With r²SCAN, we obtain for the Ti_i defect in ordered Mg0.125Zn0.875Se (F-43m) (chemically ordered alloy) a distance from the Ti atom to its nearest neighbour, Se (charge +4) of 2.39 Å, a distance from the Ti atom to its nearest neighbour, Se (charge +3) of 2.47 Å, a distance from the Ti atom to its nearest neighbour, Zn (charge +2) of 2.72 Å and a distance from the Ti atom to its nearest neighbour, Zn (charge +1) of 2.67 Å.